DFT results

Calculations on W_Si in Si-I (charge 0, spin 1, about Td symmetry, nucleus: W with 4 Si at 2.44 to 2.45 Å, part of the defect and with the most spin) with hybrid DFT (HSE06) yield a spin density integrated over the atom's Voronoi cell of 1.645 electrons, a local s-channel spin population (PAW-sphere projection) of 0.129 electrons, an integrated p spin density inside the atomic PAW sphere of -0.002 electrons, a N_d↑ − N_d↓ in the atom's PAW sphere of 1.270 electrons and a f-orbital spin population in the atom's PAW sphere of -0.001 electrons.